Computed values

* IrI3F2 (space group C2/m, monoclinic): r2SCAN transparency bandwidth above the lowest plasmon energy 1.61 eV, spectral bandwidth of optical hyperbolicity 1.64 eV, C* value in CIELAB colour space 3, lightness index L* 73, CIELAB a* -3, b* value 0.00
* ScTiN2 (space group R-3m, rhombohedral): r2SCAN transparency bandwidth above the lowest plasmon energy 0.00 eV, spectral bandwidth of optical hyperbolicity 0.00 eV, C* value in CIELAB colour space 5, lightness index L* 51, CIELAB a* 5, b* value 1
* Sr2Bi2IBr (space group P4/nmm, tetragonal): r2SCAN transparency bandwidth above the lowest plasmon energy 0.00 eV, spectral bandwidth of optical hyperbolicity 2.18 eV, C* value in CIELAB colour space 46, lightness index L* 80, CIELAB a* -2, b* value 46
* Ti2O3F (space group C2/m, monoclinic): r2SCAN+rVV10 transparency bandwidth above the lowest plasmon energy 1.41 eV, spectral bandwidth of optical hyperbolicity 0.93 eV, C* value in CIELAB colour space 35, lightness index L* 58, CIELAB a* 2, b* value 35
* CsLuCl3 (space group P6_3/mmc, hexagonal): r2SCAN+rVV10 transparency bandwidth above the lowest plasmon energy 4.24 eV, spectral bandwidth of optical hyperbolicity 1.54 eV, C* value in CIELAB colour space 47, lightness index L* 56, CIELAB a* 6, b* value 47
* HfTiCCl2 (space group P3m1, trigonal): r2SCAN+rVV10 transparency bandwidth above the lowest plasmon energy 0.00 eV, spectral bandwidth of optical hyperbolicity 1.04 eV, C* value in CIELAB colour space 17, lightness index L* 58, CIELAB a* 16, b* value 6
* WOBr2 (space group C2/m, monoclinic): r2SCAN+rVV10 transparency bandwidth above the lowest plasmon energy 0.64 eV, spectral bandwidth of optical hyperbolicity 2.04 eV, C* value in CIELAB colour space 27, lightness index L* 63, CIELAB a* 4, b* value 27
* PtBr2F (space group Immm, orthorhombic): r2SCAN transparency bandwidth above the lowest plasmon energy 1.32 eV, spectral bandwidth of optical hyperbolicity 1.27 eV, C* value in CIELAB colour space 8, lightness index L* 72, CIELAB a* 7, b* value 4
* SrPd2As2 (space group I4/mmm, tetragonal): r2SCAN transparency bandwidth above the lowest plasmon energy 0.00 eV, spectral bandwidth of optical hyperbolicity 0.00 eV, C* value in CIELAB colour space 6, lightness index L* 74, CIELAB a* 6, b* value 1
* CaTeBrF (space group P4/nmm, tetragonal): r2SCAN+rVV10 transparency bandwidth above the lowest plasmon energy 0.00 eV, spectral bandwidth of optical hyperbolicity 0.97 eV, C* value in CIELAB colour space 10, lightness index L* 58, CIELAB a* -10, b* value 1
* LuHfN2 (space group I4_1/amd, tetragonal): r2SCAN transparency bandwidth above the lowest plasmon energy 0.37 eV, spectral bandwidth of optical hyperbolicity 0.00 eV, C* value in CIELAB colour space 90, lightness index L* 87, CIELAB a* -4, b* value 90
* orthorhombic perovskite SrOsO3: r2SCAN transparency bandwidth above the lowest plasmon energy 0.12 eV, spectral bandwidth of optical hyperbolicity 0.00 eV, C* value in CIELAB colour space 2, lightness index L* 45, CIELAB a* -2, b* value 0.00
* Ni3Be2Si4 (space group P-3m1, trigonal): r2SCAN transparency bandwidth above the lowest plasmon energy 0.00 eV, spectral bandwidth of optical hyperbolicity 0.00 eV, C* value in CIELAB colour space 35, lightness index L* 72, CIELAB a* 33, b* value 13
* CsScBr3 (space group P63/mmc): r2SCAN+rVV10 transparency bandwidth above the lowest plasmon energy 3.50 eV, spectral bandwidth of optical hyperbolicity 1.09 eV, C* value in CIELAB colour space 4, lightness index L* 31, CIELAB a* 0.00, b* value -4
* Ag2BeCl6 (space group C222): r2SCAN+rVV10 transparency bandwidth above the lowest plasmon energy 2.29 eV, spectral bandwidth of optical hyperbolicity 2.32 eV, C* value in CIELAB colour space 24, lightness index L* 69, CIELAB a* -7, b* value 23
* ZrCl3 (space group R-3c, rhombohedral): r2SCAN transparency bandwidth above the lowest plasmon energy 2.57 eV, spectral bandwidth of optical hyperbolicity 2.04 eV, C* value in CIELAB colour space 44, lightness index L* 60, CIELAB a* 3, b* value 44
* CaHf2Se4 (space group P2/m, monoclinic): r2SCAN+rVV10 transparency bandwidth above the lowest plasmon energy 0.22 eV, spectral bandwidth of optical hyperbolicity 0.92 eV, C* value in CIELAB colour space 17, lightness index L* 55, CIELAB a* -3, b* value -17
* Ca2N (space group P-3m1, trigonal): r2SCAN transparency bandwidth above the lowest plasmon energy 0.54 eV, spectral bandwidth of optical hyperbolicity 1.07 eV, C* value in CIELAB colour space 5, lightness index L* 50, CIELAB a* -2, b* value -5
* HgI4 (space group C222, orthorhombic): r2SCAN+rVV10 transparency bandwidth above the lowest plasmon energy 0.00 eV, spectral bandwidth of optical hyperbolicity 1.90 eV, C* value in CIELAB colour space 17, lightness index L* 59, CIELAB a* 10, b* value 14
* NaHg (space group Cmmm, orthorhombic): r2SCAN transparency bandwidth above the lowest plasmon energy 0.13 eV, spectral bandwidth of optical hyperbolicity 0.27 eV, C* value in CIELAB colour space 28, lightness index L* 79, CIELAB a* 26, b* value 10
* Tl2Te2Br (space group Immm): r2SCAN+rVV10 transparency bandwidth above the lowest plasmon energy 0.00 eV, spectral bandwidth of optical hyperbolicity 2.17 eV, C* value in CIELAB colour space 44, lightness index L* 79, CIELAB a* 1, b* value 44
* Ca2Hg (space group Pnma, orthorhombic): r2SCAN+rVV10 transparency bandwidth above the lowest plasmon energy 0.00 eV, spectral bandwidth of optical hyperbolicity 0.00 eV, C* value in CIELAB colour space 1, lightness index L* 85, CIELAB a* -1, b* value 0.00
* Mg2PdGa (space group F-43m): r2SCAN transparency bandwidth above the lowest plasmon energy 0.00 eV, spectral bandwidth of optical hyperbolicity 0.00 eV, C* value in CIELAB colour space 5, lightness index L* 78, CIELAB a* -4, b* value -3
* SrAgO2 (space group P4/mmm, tetragonal): r2SCAN+rVV10 transparency bandwidth above the lowest plasmon energy 0.00 eV, spectral bandwidth of optical hyperbolicity 1.75 eV, C* value in CIELAB colour space 36, lightness index L* 59, CIELAB a* 28, b* value 22
* CaBC5 (space group Amm2, orthorhombic): r2SCAN transparency bandwidth above the lowest plasmon energy 0.00 eV, spectral bandwidth of optical hyperbolicity 0.54 eV, C* value in CIELAB colour space 45, lightness index L* 65, CIELAB a* 17, b* value 42
* NaHfSe2 (space group R-3m, rhombohedral): r2SCAN+rVV10 transparency bandwidth above the lowest plasmon energy 0.61 eV, spectral bandwidth of optical hyperbolicity 1.10 eV, C* value in CIELAB colour space 22, lightness index L* 49, CIELAB a* -5, b* value -21
* RbAu2 (space group P6/mmm, hexagonal): r2SCAN+rVV10 transparency bandwidth above the lowest plasmon energy 0.15 eV, spectral bandwidth of optical hyperbolicity 0.76 eV, C* value in CIELAB colour space 3, lightness index L* 61, CIELAB a* 2, b* value -2
* Hg3AsF6 (space group Immm, orthorhombic): r2SCAN transparency bandwidth above the lowest plasmon energy 3.08 eV, spectral bandwidth of optical hyperbolicity 3.87 eV, C* value in CIELAB colour space 2, lightness index L* 66, CIELAB a* -1, b* value 2
* Na5Pt3B (space group P-62m, hexagonal): r2SCAN transparency bandwidth above the lowest plasmon energy 0.00 eV, spectral bandwidth of optical hyperbolicity 0.00 eV, C* value in CIELAB colour space 13, lightness index L* 78, CIELAB a* -1, b* value 13
* Sc4NCl6 (space group Pbam): r2SCAN+rVV10 transparency bandwidth above the lowest plasmon energy 0.00 eV, spectral bandwidth of optical hyperbolicity 1.17 eV, C* value in CIELAB colour space 36, lightness index L* 64, CIELAB a* -18, b* value 31
* HfZrN2 (space group R-3m, rhombohedral): r2SCAN transparency bandwidth above the lowest plasmon energy 0.00 eV, spectral bandwidth of optical hyperbolicity 0.00 eV, C* value in CIELAB colour space 8, lightness index L* 96, CIELAB a* -2, b* value 8
* RbHg2 (space group Imma): r2SCAN transparency bandwidth above the lowest plasmon energy 0.00 eV, spectral bandwidth of optical hyperbolicity 0.05 eV, C* value in CIELAB colour space 22, lightness index L* 52, CIELAB a* 5, b* value -21